With DFT (r2SCAN), we obtain for Hf3Ag4 (I4/mmm) a number of electrons outside the atoms per formula unit of 0.13.
Calculations on Cs₂CrCl₆ (P6₃mc, no. 186) with r2SCAN with spin–orbit coupling yield a Cr orbital moment for magnetization along the c axis of -0.008 μB and a μ_orb of Cr (spins ∥ a) of -0.038 μB.
Calculations on an O-for-S substitution (O(S)) in 1T-HfS₂ (in the growth that favours it most) with r2SCAN+rVV10 with HSE06 band edges yield a formation energy at the VBM for charge state 0 of 0.73 eV.
With r2SCAN+U, we obtain for Co₂FeO₄ (P4₁22, no. 91) a distance to the convex hull of 18 meV per atom and a density of 5.59 g/cm^3.
With DFT (r2SCAN), we obtain for Ti₂Ir₂Sn (P4/mbm, no. 127) an Ir quadrupolar coupling magnitude of 214 MHz and a max. NQR freq. (Ir) of 114 MHz.
With DFT (r2SCAN), we obtain for AgCuHgSiS₄ (I4̄, no. 82) a 298 K rms displacement ⟨u_c²⟩^(1/2) of silver atoms of 0.172 angstrom, a r.m.s. amplitude of thermal vibration of Ag transverse to the c-axis at T = 298 K of 0.160 angstrom, a 298 K rms displacement ⟨u_c²⟩^(1/2) of copper atoms of 0.132 angstrom, a r.m.s. amplitude of thermal vibration of Cu transverse to the c-axis at T = 298 K of 0.142 angstrom, a 298 K rms displacement ⟨u_c²⟩^(1/2) of mercury atoms of 0.172 angstrom and a r.m.s. amplitude of thermal vibration of Hg transverse to the c-axis at T = 298 K of 0.147 angstrom.
With r2SCAN with HSE06 band edges, we obtain for Ti on Nb's site in Ba2TmNbO6 (Fm-3m) (in the growth that favours it most) a formation energy ΔEf with the Fermi level at the center of the bandgap of -0.38 eV.
Calculations on O vacancy in YNbO4 (C2/m) (site 4i at 0.13 0 0.97, in the growth that favours it most) with r2SCAN with HSE06 band edges (remark: further charges may be stable; By its imaginary polar vibration the perfect crystal would distort at 0 K, and these numbers are for the undistorted form) yield a formation energy ΔEf with the Fermi level at the center of the bandgap of -0.29 eV.
Calculations on the 197Au Mössbauer spectrum of Sr₅AgAu₂ (I4/mcm, no. 140) with DFT (r2SCAN) yield an electric quadrupole splitting at the gold nucleus of -1.04 mm/s, a principal component of the electric field gradient at the gold site of -9.77 ×10²¹ V/m² and a η of the EFG at Au of 0.06.
With DFT (r2SCAN), we obtain for Ba₂RuNbO₆ (Fm3̄m, no. 225) a spin-wave stiffness constant D of 1060 meV Å² and an exchange stiffness parameter of 3.2 pJ/m.
With DFT (r2SCAN), we obtain for AgNi₂O₄ (R3̄m, no. 166) a spin-wave stiffness constant D of 1090 meV Å² and an exchange stiffness parameter of 5.8 pJ/m.
Calculations on Cu₃AsO₆ (C2/c, no. 15) with DFT (r2SCAN) yield a largest magnetic moment from the spin density integrated over an atomic sphere of 0.89 μB and an energy difference E_non-AM − EAM between the most stable non-altermagnetic and altermagnetic orders of -20 meV per magnetic atom.
With DFT (r2SCAN), we obtain for Nb₂Cr₃Ir (P6₃/mmc, no. 194) (remark: The state that began with all its spins parallel has lost its moments, and lies 46 meV per spin above this order in r2SCAN, which is far less than parallel spins do in the model. So its spins don't follow the model, and none of these values can be relied on) an asymptotic Curie temperature of -1020 K.
Calculations on the 197Au Mössbauer spectrum of La₂Pd₂Au (P4/mbm, no. 127) with DFT (r2SCAN) yield an electric quadrupole splitting at the gold nucleus of 2.10 mm/s, a principal component of the electric field gradient at the gold site of 19.8 ×10²¹ V/m² and a η of the EFG at Au of 0.00.
With r2SCAN+rVV10, we obtain for C9H5F3Hg (P212121) a principal component of the electric field gradient at the mercury site of -116 ×10²¹ V/m², a η of the EFG at Hg of 0.04, a Hg quadrupolar coupling magnitude of 1084 MHz and a max. NQR freq. (Hg) of 542 MHz.
With r2SCAN with HSE06 band edges, we obtain for C on O's site in LiNb3O8 (Cmcm) (site 4c at 0 0.79 0.25) a (3+/4+) defect level below the bottom of the conduction band of 1.25 eV.